## HfTa2NbN4 [#65]
WC results
DOS near EF (about ±0.2 eV): 0.386 states/eV per atom

## tetragonal WSi2 [I4/mmm]
LDA (VWN) results
DOS near EF (about ±0.2 eV): 0.085 states/eV per atom

## WNb3 [P2/m]
DFT-LDA results
DOS near EF (about ±0.2 eV): 1.016 states/eV per atom
mean Fermi velocity ⟨vF⟩: 4.987 10⁵ m/s
Voigt–Reuss–Hill shear modulus: 45.72 GPa
VRH Young's modulus: 128.5 GPa
Poisson's ratio (Hill): 0.406
aggregate compressional wave velocity VP: 5.000 km s⁻¹

## AuCu2Sn [#59], +3.38% shear strain between [001] and [010]
GGA-PBEsol results
DOS near EF (about ±0.2 eV): 0.259 states/eV per atom
E_strained − E_unstrained: 1.156 meV atom⁻¹
stress in shear: 0.761 GPa